Simulation summary

We ran HSE06 on r2SCAN+rVV10 geometries on HfO₂ in space group Pca2₁ (No. 29) ((011) film, in-plane biaxial strain 0%, best (lowest) unconstrained path found for reversing P in 32 f.u.) (remark: not checked against measurements) and found that its polarization reversal barrier is 53.5 meV per formula unit.